Calculated properties

crystal & space group & method & result \\
\hline
Ga$_{2}$In$_{2}$Mg & P4/mbm, #127 & r2SCAN & plasma energy ħω_p 7.73 eV; Fermi velocity v$_{F}$ (rms) 11.1 ×10⁵ m/s; ρ·λ 9.78 ×10⁻¹⁶ Ω m²; min. plasma freq. 7.28 eV; ω$_{p}$,max 8.57 eV; best-axis ρλ 8.32 ×10⁻¹⁶ Ω m² \\
Zn$_{5}$RhTi$_{6}$ & Immm, #71 & r2SCAN & plasma energy ħω_p 1.76 eV; Fermi velocity v$_{F}$ (rms) 1.82 ×10⁵ m/s; ρ·λ 31.4 ×10⁻¹⁶ Ω m²; min. plasma freq. 1.34 eV; ω$_{p}$,max 2.12 eV; best-axis ρλ 22.5 ×10⁻¹⁶ Ω m² \\
Pd$_{3}$Ca$_{2}$Si$_{2}$ & C2/m, #12 & r2SCAN & plasma energy ħω_p 3.52 eV; Fermi velocity v$_{F}$ (rms) 5.94 ×10⁵ m/s; ρ·λ 25.7 ×10⁻¹⁶ Ω m²; min. plasma freq. 1.10 eV; ω$_{p}$,max 5.30 eV; best-axis ρλ 12.0 ×10⁻¹⁶ Ω m² \\
ZnAuNi & Cm, #8 & r2SCAN & plasma energy ħω_p 5.04 eV; Fermi velocity v$_{F}$ (rms) 5.90 ×10⁵ m/s; ρ·λ 11.9 ×10⁻¹⁶ Ω m²; min. plasma freq. 3.68 eV; ω$_{p}$,max 6.12 eV; best-axis ρλ 8.19 ×10⁻¹⁶ Ω m² \\
La2Au2SnSi & P3m1 & r2SCAN & plasma energy ħω_p 1.79 eV; Fermi velocity v$_{F}$ (rms) 3.03 ×10⁵ m/s; ρ·λ 56.5 ×10⁻¹⁶ Ω m²; min. plasma freq. 0.87 eV; ω$_{p}$,max 2.10 eV; best-axis ρλ 43.4 ×10⁻¹⁶ Ω m² \\
IrFe$_{4}$Zr & F-43m, #216 & r2SCAN & plasma energy ħω_p 3.30 eV; Fermi velocity v$_{F}$ (rms) 2.69 ×10⁵ m/s; ρ·λ 13.9 ×10⁻¹⁶ Ω m²; degree of transport spin polarisation 19 % \\
SnAu$_{2}$Mg$_{3}$ & P4/mmm, #123 & r2SCAN & plasma energy ħω_p 8.28 eV; Fermi velocity v$_{F}$ (rms) 13.2 ×10⁵ m/s; ρ·λ 9.85 ×10⁻¹⁶ Ω m²; min. plasma freq. 7.18 eV; ω$_{p}$,max 8.78 eV; best-axis ρλ 8.96 ×10⁻¹⁶ Ω m² \\
Ca2PdCu & Fm-3m & r2SCAN & plasma energy ħω_p 5.68 eV; Fermi velocity v$_{F}$ (rms) 7.15 ×10⁵ m/s; ρ·λ 12.6 ×10⁻¹⁶ Ω m² \\
CuCa$_{5}$ & Pmma, #51 & r2SCAN & plasma energy ħω_p 2.62 eV; Fermi velocity v$_{F}$ (rms) 3.46 ×10⁵ m/s; ρ·λ 26.5 ×10⁻¹⁶ Ω m²; min. plasma freq. 2.39 eV; ω$_{p}$,max 3.04 eV; best-axis ρλ 19.5 ×10⁻¹⁶ Ω m² \\
RhFe$_{4}$W & F-43m, #216 & r2SCAN & plasma energy ħω_p 3.20 eV; Fermi velocity v$_{F}$ (rms) 2.90 ×10⁵ m/s; ρ·λ 15.0 ×10⁻¹⁶ Ω m²; degree of transport spin polarisation 10 % \\
NbTiY$_{2}$Si$_{2}$ & P-4m2, #115 & r2SCAN & plasma energy ħω_p 2.46 eV; Fermi velocity v$_{F}$ (rms) 3.08 ×10⁵ m/s; ρ·λ 25.6 ×10⁻¹⁶ Ω m²; min. plasma freq. 0.37 eV; ω$_{p}$,max 3.00 eV; best-axis ρλ 17.2 ×10⁻¹⁶ Ω m² \\
Sr3Ta2O2N4 & I4/mmm & r2SCAN & plasma energy ħω_p 0.91 eV; Fermi velocity v$_{F}$ (rms) 2.01 ×10⁵ m/s; ρ·λ 133 ×10⁻¹⁶ Ω m²; min. plasma freq. 0.06 eV; ω$_{p}$,max 1.11 eV; best-axis ρλ 88.8 ×10⁻¹⁶ Ω m² \\
Ag$_{5}$PTe$_{6}$ & C2/m, #12 & r2SCAN+rVV10 & plasma energy ħω_p 4.04 eV; Fermi velocity v$_{F}$ (rms) 5.70 ×10⁵ m/s; ρ·λ 18.2 ×10⁻¹⁶ Ω m²; min. plasma freq. 3.85 eV; ω$_{p}$,max 4.25 eV; best-axis ρλ 17.0 ×10⁻¹⁶ Ω m² \\
AuCu$_{2}$Mg & Pmmn, #59 & r2SCAN & plasma energy ħω_p 7.40 eV; Fermi velocity v$_{F}$ (rms) 10.4 ×10⁵ m/s; ρ·λ 9.79 ×10⁻¹⁶ Ω m²; min. plasma freq. 6.82 eV; ω$_{p}$,max 8.12 eV; best-axis ρλ 8.24 ×10⁻¹⁶ Ω m² \\
In$_{2}$TlZr$_{3}$ & P4/mmm, #123 & r2SCAN & plasma energy ħω_p 4.84 eV; Fermi velocity v$_{F}$ (rms) 5.87 ×10⁵ m/s; ρ·λ 13.0 ×10⁻¹⁶ Ω m²; min. plasma freq. 3.23 eV; ω$_{p}$,max 5.47 eV; best-axis ρλ 10.5 ×10⁻¹⁶ Ω m² \\
Cu2AsO4 & I41/amd & r2SCAN+U & plasma energy ħω_p 1.97 eV; Fermi velocity v$_{F}$ (rms) 2.01 ×10⁵ m/s; ρ·λ 27.1 ×10⁻¹⁶ Ω m²; min. plasma freq. 0.39 eV; ω$_{p}$,max 2.40 eV; best-axis ρλ 18.4 ×10⁻¹⁶ Ω m² \\